Simulation summary

| Compound | Symmetry | Functional | Result |
|---|---|---|---|
| K3Au3As2 | R-3m | r2SCAN+rVV10 | energy of formation -0.5 eV per atom |
| YNi4P2 | P42/mnm | DFT-r2SCAN | volume 13 Å³ per atom |
| BaCuF4 | R-3 | DFT-r2SCAN | energy of formation -3.0 eV per atom |
| KNaAl2S4 | P21 | an optimally tuned hybrid | computed band gap 5.9 eV |